{"formula": "Ba2PdSn6", "sg": "No. 164", "case": "(10-10)-oriented surface, 11.9-Å-thick slab", "xc": "HSE12s", "remark": "doubtful: it includes the strain energy of another functional's geometry", "surface energy γ [J m⁻²]": 0.34}
{"formula": "Eu2O2S", "sg": "No. 164", "case": "(10-11)-oriented surface, 11.9-Å-thick slab", "xc": "hybrid DFT (HSE06)", "remark": "doubtful", "calculated Eg [eV]": 0.71}